ZnO(0001) (wurtzite, hydroxylated, bridging OH 5.6/nm²), loss peak (mostly the O-H stretch of OH bonded to three Zn) in the infrared difference spectrum (after less before, reacting groups only, field normal to the surface, 20 cm-1 line width) of the step O-H* + HfCl4 → O-HfCl3* + HCl, 1.1 nm² per periodic cell by r2SCAN+rVV10 (remark: not checked against measurements; the slab has an unscreened polarization field; the product may have lower forms) -> infrared intensity lost (per cell, as that of one line of the same height) 4.1 km/mol